Computed values

| crystal | symmetry | case | observed | theory | remark | result |
|---|---|---|---|---|---|---|
| V3Ru | Fm-3m | (110) surface, 10.4 Å film | - | LDA | doubtful: it includes the strain energy of another functional's geometry | specific surface energy 3.23 J m⁻² |
| monoclinic Tl2RuCl2Br4 | C2/m, no. 12 | (001)-oriented surface, thickness t = 11.7 Å | - | r²SCAN | - | IP 5.91 eV |
| monoclinic In2F3 | C2/m, no. 12 | - | - | GGA-PBEsol | - | V/N 18.0 Å³ per atom |
| monoclinic ZrIn7S8 | Cm, no. 8 | dopants close together | - | GGA-PBEsol | - | unit-cell edge length a 7.824 angstrom; b 15.57 angstrom; c lattice constant 11.93 angstrom; closest separation of the Zr atom pair 4.117 angstrom |
| monoclinic Li2ScSbS4 | P2/m, no. 10 | - | - | MACE-MPA-0+D3(BJ) (machine-learned potential) | - | V/N 18.4 Å³ per atom |
| orthorhombic LaNiAuSn2 | Cmme, no. 67 | Bi on the Sn site (5-fold site), 1 of 12 replaced | - | r²SCAN | - | density of states N(E) averaged over approximately EF ± 0.4 eV 0.393 states/eV per atom |
| Co2Ag2Cu | C2/m | - | - | GGA-PBEsol | without LO-TO splitting | ω_max(Γ) 243 1/cm |
| hexagonal Hf5Si3 | P6_3/mcm, no. 193 | - | - | GGA-PBEsol | - | density of states N(E) averaged over approximately EF ± 0.4 eV 0.477 states/eV per atom |
| RhCu5 | R32 | (10-10) surface, 6.4 Å film | - | HSE12 | doubtful: it includes the strain energy of another functional's geometry | specific surface energy 1.66 J m⁻² |
| rhombohedral Mg4Ag3Sn | R-3m, no. 166 | - | - | MACE-MPA-0 (machine-learned potential) | - | formation energy -0.21 eV/atom |
| tetragonal ordered In0.25Ga0.25Al0.5N | P-42c, no. 112 | P on the N site, 1 of 16 replaced | - | r²SCAN | - | calculated largest Eg near the Fermi energy 1.328 eV; calculated gap between the highest occupied and lowest unoccupied levels 1.328 eV |
| monoclinic HfMoPt4Si6 | Pm, no. 6 | neutral Pt vacancy (site 1 of 4), 24-atom supercell, referenced to the pure elements | - | GGA-PBEsol | - | ΔEf 3.01 eV |
| monoclinic Si6C5Ge | Pm, no. 6 | N on the C site (site 3 of 5), 1 of 10 replaced | - | r2SCAN+SOC | - | density of states N(E) averaged over approximately EF ± 0.4 eV 0.113 states/eV per atom |
| monoclinic CoNi4Si10 | C2/m, no. 12 | Sb on the Si site (site 1 of 5), 1 of 30 replaced | - | LDA | doubtful: it includes the strain energy of another functional's geometry | ΔE_sub 2.17 eV |
| Pd4Ag5 | I4/mmm | - | - | r²SCAN | - | formation energy -0.07 eV/atom |
| monoclinic InGa2Te2Se | Cm, no. 8 | - | - | optB88-vdW | - | electron band mass 0.20 m0 |
| tetragonal ordered PbSe0.5Te0.5 | I4_1/amd, no. 141 | (100)-oriented surface, thickness t = 9.4 Å | - | PET-OMat-S (machine-learned potential) | - | specific surface energy 0.18 J m⁻² |
| tetragonal BaMnFeAs2 | I-4m2, no. 119 | neutral Fe vacancy, 25-atom supercell, referenced to the pure elements | - | r²SCAN | doubtful | ΔEf 0.11 eV |
| tetragonal NiCu3 | I4/mmm, no. 139 | - | Cu0.75Ni0.25 (alloy, Fm-3m): band gap = 0 eV (metallic, no gap) | HSE | - | calculated Eg 0.00 eV |
| K2NiF4-type Ca2SiO4 | I4/mmm | Ir substituting for Ca, 1 in 10 | - | r²SCAN | - | net spin magnetisation per cell 1 μB; maximum spin magnetic moment on a single atom 0.824 μB |
| monoclinic Nb3V2N5 | Cm, no. 8 | - | - | GGA-PBEsol | - | formation energy -1.31 eV/atom |
| tetragonal Cs2IrClBr5 | I4mm, no. 107 | (100)-oriented surface, thickness t = 11.0 Å | - | LDA | - | magnetization M 0.11 μB per atom |
| trigonal RbSnInCl6 | P312, no. 149 | (11-20)-oriented surface, thickness t = 7.0 Å | - | optB88-vdW | - | calculated minimum direct band gap 3.440 eV |
| triclinic In12C2P3N | P1, no. 1 | - | - | r²SCAN | - | V/N 20.6 Å³ per atom |